First-principles data

Within HSE, Ta2O5 in C2/m (+0.8% uniaxial strain along [001]) is found to have a calculated electronic band gap of 4.74 eV. Measurements on unstrained Ta2O5 (phase not stated) find a band gap of 4.2 eV (300 K).